We ran DFT-r2SCAN on Mn2CrSrF8 (010) [Cmmm] (film 11.1 angstroms in thickness) (remark: not the ground state) and found that its ionization potential is 3.84 eV.
When Sn substituting for vanadium (Sn<sub>V</sub>) in A15 V<sub>3</sub>Ir [Pm-3n] (1/24 substitution) is calculated with OFR2, the DOS near E<sub>F</sub> (about ±0.4 eV) is 0.785 states/eV per atom.
When Al<sub>2</sub>B<sub>4</sub>As<sub>3</sub>PSb<sub>2</sub> [Cm] is calculated with DFT-r2SCAN (remark: doubtful), the CBM effective mass is 0.17 m_0.
When the (110) face of MgTi<sub>4</sub>Rh<sub>5</sub> [P4/mmm] (slab thickness = 4.4 Å) is calculated with optB88-vdW, the DOS near E<sub>F</sub> (about ±0.2 eV) is 0.714 states/eV per atom.
When a neutral Si-on-Ti antisite (site 1 of 2) in Ti2VSi3 [Amm2] (36-atom cell) is calculated with DFT-HSE06, the DOS near E<sub>F</sub> (about ±0.4 eV) is 0.357 states/eV per atom.
When the (11-20) face of Na<sub>2</sub>Li<sub>2</sub>CaBi<sub>2</sub> [R-3m] (slab thickness = 4.9 Å) is calculated with HSE12, the ionization potential is 3.49 eV.
We ran HSE06+D3 on Te4O6Cl3F [P1] and found that its density ρ is 4.327 g/cc, its average nearest-neighbour interatomic distance is 1.995 Å, its a-axis length is 5.469 Å, its unit-cell parameter b is 6.741 Å, its unit-cell parameter c is 8.183 Å and its average F nearest-neighbor distance is 1.948 Å.
When a neutral H monovacancy (V<sub>H</sub>) in KCuH<sub>2</sub> [I-42d] (32-atom supercell) is calculated with DFT-HSE06 (remark: doubtful), the theoretical largest spacing between adjacent energy levels near the Fermi level is 0.923 eV.